Computed values

pair of neutral Si and Sn atoms in vacuum, most stable electronic state found / scalar-relativistic r²SCAN / highest occupied molecular orbital energy at a separation of 1.3 Å: -6.69 eV / highest occupied molecular orbital energy at a separation of 1.4 Å: -6.49 eV / highest occupied molecular orbital energy at a separation of 1.5 Å: -6.28 eV / highest occupied molecular orbital energy at a separation of 1.6 Å: -6.08 eV / highest occupied molecular orbital energy at a separation of 1.8 Å: -5.71 eV / highest occupied molecular orbital energy at a separation of 2 Å: -5.36 eV
amorphous oxide of In and Zn in the atomic ratio 1:1, O atom (bonded to 1 In and 3 Zn; 2.85 Å from the defect) at an O vacancy (charge 0; the missing O was bonded to 2 In and 2 Zn; nearest metals Zn at 1.6 Å, In at 2.0 Å, Zn at 2.1 Å, In at 2.3 Å and Zn at 3.4 Å) / LAK on r²SCAN geometries (remark: such values missed their lab check; a learned potential made the glass; it may ionize in a larger cell) / C_Q(¹⁷O): 3.16 MHz
bare niobium (110) facet, etch step HBr(g) → Br (on 4 Nb) + H (on 3 Nb) (HBr breaking its H-Br bond), 1.23 nm² surface cell / r²SCAN+rVV10 (remark: not checked against measurements) / energy of reaction, separated reactants to product: -4.07 eV
zinc-blende Si0.5Ge0.5, (V_Si + B_Si) complex, an ordered alloy, charge 0, spin 1/2, about Cs symmetry, nucleus: Si with 4 Ge at 2.39 to 2.44 Å, 5.91 Å from the atom with the most spin, mean of 2 alike / PBEsol on HSE06 geometries (remark: the isotropic part lacks core polarization) / isotropic part of the ²⁹Si hyperfine tensor: -13.2 MHz / b(²⁹Si) (A∥ = a + 2b): -4.22 MHz
Sn-substituted HfO2 with the tetragonal P42/nmc structure and an Sn cation fraction of 6.25%, coherent with the (111) plane of the polar phase at -2% biaxial strain, in its own most stable orientation, one SQS supercell (Hf30Sn2O64) / r²SCAN+rVV10 (remark: the tetragonal cell is distorted, and is tetragonal only on average) / volume per cation site: 33.94 Å³ / average in-plane normal stress, (σ_1 + σ_2)/2, tension positive: 2.5 GPa
Σ3 (55-7)/(-1-13)[1-10] asymmetric tilt grain boundary in rock-salt TiN / LAK + Landauer transport (remark: the same calculation in r2SCAN missed its lab check on pure metals' clean boundaries) / resistance-area product: 1.32 fΩ m² / average reflection probability R for electrons incident from the (55-7) grain: 63.8 % / average reflection probability R for electrons incident from the (-1-13) grain: 61.7 % / Landauer–Büttiker conductance per unit area: 0.4750 ×10¹⁵ S/m²
[As(C2O4)(OH)4]⁻(aq), octahedral, singlet, ligand bound by 2 carboxyl O; ligand, in any protonation state: oxalate / B3LYP-D4/C-PCM with no outer waters / distance from the As center to the coordinated carboxyl oxygen: 1.967 angstrom / smallest As–O bond length to a hydroxido ligand: 1.800 angstrom / max. arsenic–hydroxide bond length r(As–OH): 1.816 angstrom
V_O defect in the interface region of GeO2 on Ge(001), 0.6 Å into the amorphous GeO2 from interface 1, total charge 0, reaction: Ge-Ge + HF → Ge-F + H-Ge / HISS (remark: one path at one site in one model; the bonds that change differ from those named; may include a change elsewhere in the stack; not checked against measurements) / forward barrier height: 1.18 eV